At the DFT (PBEsol) level, Ti-site Ga in cubic TiSiO4 (titanium orthosilicate) in F-43m, cubic (substitution level 1/4) (remark: doubtful) shows a net spin moment of the cell of 0.183 μB and a largest spin moment on one atom of 0.018 μB.
According to HSE06@PBE, a (010) film of ZrSiN2F2 (about 7 Å thick (on the ordered crystal's own axes), with H for the outermost F) has an electron affinity of 2.43 eV.
At the DFT (r2SCAN) level, Se-site Sb (site 5 of 7) in trigonal TiZr3SSe7 in P3m1, trigonal (substitution level 1/21) shows a density of states within about 0.4 eV of the Fermi level of 0.279 states/eV per atom.
At the DFT (PBEsol) level, Ni3Al4 in C2/m shows a lattice constant a of 11.29 Å, a lattice constant b of 3.841 Å, a lattice constant c of 4.753 Å, a density of 4.804 g/cm³, a mean distance to the nearest neighbour of 2.393 Å and a β of the conventional cell of 107.8 °.
At the HSE06@PBE level, rhombohedral AgHF2 (silver hydrogen difluoride) in R-3m, rhombohedral shows a calculated band gap of 3.54 eV.
At the DFT (PBE) level, a neutral Li vacancy in LiPd2Sb in Fm-3m (32-atom cell, from the pure elements) shows a formation energy of 1.45 eV.
According to PBEsol+U+D3(BJ), Zn-site Cu (site 2 of 2) in rhombohedral ordered Mg0.5Zn0.5O in R3m, rhombohedral (substitution level 1/8) has a calculated widest gap near the Fermi level of 0.894 eV and a calculated gap between filled and empty levels of 0.000 eV. As measured, Mg0.5Zn0.5O (alloy) has a band gap of 4.5 eV (film, metastable solid solution).
According to DFT (PBEsol), the (11-20) facet of rhombohedral InGaO3 in R3c, rhombohedral (10.5 Å thick) has a surface energy of 1.28 J/m².